Calculated properties

Ni_Ag^0 in AgCo4Ni3 in No. 10 (32-atom supercell) was studied in PBEsol, where its density of states within about 0.4 eV of the Fermi energy equals 1.163 states/eV per atom, its near-E_F spin polarization equals -70.25 %, its total spin moment m_s of the cell equals 35.24 μB and its maximum site-projected spin moment equals 1.768 μB. Cu3In2PdZr2 in No. 115 was studied in PBEsol, where its density of states within about 0.4 eV of the Fermi energy equals 0.288 states/eV per atom. Within r2SCAN, V_Pt^0 in PtRh3 in No. 221 (32-atom supercell) is found to have a density of states within about 0.4 eV of the Fermi energy of 1.457 states/eV per atom. Within r2SCAN, V_Mn^0 in Al8Mn4Y in No. 139 (26-atom supercell) is found to have a density of states within about 0.4 eV of the Fermi energy of 0.639 states/eV per atom. Within r2SCAN+SOC, V_Ga^0 in BGaIn2Sb4 in No. 25 (32-atom supercell) is found to have a density of states within about 0.4 eV of the Fermi energy of 0.313 states/eV per atom. Within HSE12s, As2S2Ti7 in No. 44 is found to have a density of states within about 0.4 eV of the Fermi energy of 0.483 states/eV per atom. Within TM, a two-dimensional crystal of Nb3Se8W is found to have a density of states within about 0.4 eV of the Fermi energy of 0.533 states/eV per atom. Within HSE06, In_Sc^0 (site 2 of 2) in In3MgSc4 in No. 51 (32-atom supercell) is found to have a density of states within about 0.4 eV of the Fermi energy of 0.521 states/eV per atom. Within optB88-vdW, V_Au^0 in Al6Au2Pd in No. 12 (45-atom supercell) is found to have a density of states within about 0.4 eV of the Fermi energy of 0.333 states/eV per atom. V_Sc^0 in Mg2ScZn in No. 216 (32-atom supercell) was studied in OFR2, where its density of states within about 0.4 eV of the Fermi energy equals 0.456 states/eV per atom. Within r2SCAN+D3(BJ), Na_Zr in WC-type TeZr (2.78% Na doping) is found to have a density of states within about 0.4 eV of the Fermi energy of 0.298 states/eV per atom. Within HISS, Cu3Ni3Ti2 in No. 155 is found to have a density of states within about 0.4 eV of the Fermi energy of 0.305 states/eV per atom. Si_Sb in La5Ni2Sb in No. 69 (1 of 4 replaced) was studied in SOGGA, where its density of states within about 0.4 eV of the Fermi energy equals 1.170 states/eV per atom. Within r2SCAN, Zr_Sc in C15 Ni2Sc (1 of 8 replaced) is found to have a density of states within about 0.4 eV of the Fermi energy of 0.749 states/eV per atom. BiSn4Te5 in No. 166 was studied in vdW-DF-cx, where its density of states within about 0.4 eV of the Fermi energy equals 0.445 states/eV per atom. Cu8ScSn3 in No. 156 was studied in HSE06, where its density of states within about 0.4 eV of the Fermi energy equals 0.284 states/eV per atom.